Simulation summary

BiAuMo2O8 in C2/m by r2SCAN+rVV10, averaged at 300 K → average effective mass of holes 2.54 m0